First-principles data

## Mo(S1−xSex)2 (x = 0.757) (space group R3m), disordered solid solution
r2SCAN+rVV10 results
mean Mo–S NN distance: 2.41 angstrom
mean Mo–Se NN distance: 2.53 angstrom

## SrGa3AlO7 (space group C2/c), disordered solid solution
DFT-r2SCAN results
mean Ga–O NN distance: 1.84 angstrom
mean Al–O NN distance: 1.77 angstrom

## ZrSe2.25S0.75 (space group P21/m), disordered solid solution
r2SCAN+rVV10 results
mean Zr–Se NN distance: 2.79 angstrom
mean Zr–S NN distance: 2.72 angstrom
mean separation between nearest-neighbor selenium atoms: 2.35 angstrom
mean Se–S NN distance: 2.22 angstrom
mean separation between nearest-neighbor sulfur atoms: 2.08 angstrom

## CuAl(Te1−xSex)2 (x = 0.25) (space group I-42d), disordered solid solution
r2SCAN+rVV10 results
mean Cu–Te NN distance: 2.56 angstrom
mean Cu–Se NN distance: 2.44 angstrom
mean Al–Te NN distance: 2.62 angstrom
mean Al–Se NN distance: 2.44 angstrom

## TixHf1−xO2 (x = 0.75) (space group Pbca), disordered solid solution
DFT-r2SCAN results
mean Ti–O NN distance: 1.97 angstrom
mean Hf–O NN distance: 2.07 angstrom

## Y0.238Mg0.762NiSb (space group F-43m), random alloy
DFT-r2SCAN results
mean Y–Ni NN distance: 2.70 angstrom
mean Mg–Ni NN distance: 2.64 angstrom

## (AgxCu1−x)2CdGeS4 (x = 0.375) (space group Pmn21), disordered solid solution
DFT-r2SCAN results
mean Ag–S NN distance: 2.52 angstrom
mean Cu–S NN distance: 2.31 angstrom

## AlxRu1−xP (x = 0.933) (space group F-43m), disordered solid solution
DFT-r2SCAN results
mean Al–P NN distance: 2.37 angstrom
mean Ru–P NN distance: 2.28 angstrom